methylated a-SiO2 slab modeling SiOCH, bearing 2.8 Si-CH3 groups and 1.4 OH groups per nm², bis(ethylcyclopentadienyl)ruthenium adsorbed on a full inhibitor layer of hexamethyldisilazane (bound by SiMe3(NHSiMe3) + H* → SiC3H9* + SiC3H11N; 0.7 per nm²), 1.45 nm² surface unit cell, gas-phase pressure of 10 Pa by transition-state theory on HSE06-D3(BJ)//r2SCAN+rVV10 (remark: not checked against measurements; one patch of a glass that a learned potential made; the slab may have a lower form; with estimated vibrations) => log10(equilibrium coverage) of the molecularly adsorbed species at 250 °C, as a fraction of sites and with reactions neglected -7.1